{"formula": "gas-phase reaction ZnH(OH) → ZnH + OH", "xc": "PBE0-D3(BJ)", "Zn-O distance to the leaving ligand in the reactant [Å]": 1.765, "total Wiberg-Mayer bond order to the leaving ligand": 0.40, "relaxed force constant of the bond that breaks [N/m]": 359, "Bader charge on the leaving ligand in the reactant [e]": -0.64, "electronic dissociation energy to unrelaxed fragments [kJ/mol]": 429}